First-principles data

| Crystal | Symmetry | Case | Method | Remark | ΔE_sub [eV] |
|---|---|---|---|---|---|
| Al₂Ga₆N₅P₃ | Cm | tin on the phosphorus site (Sn_P) (site 3 of 3), substituted fraction x = 1/6 | BEEF-vdW | doubtful: it includes the strain energy of another functional's geometry | 3.40 |